DFT-PBE run on ordered SnGe0.5Si1.5N4 (Pm) (remark: doubtful) finished: formation energy = -0.3 eV per atom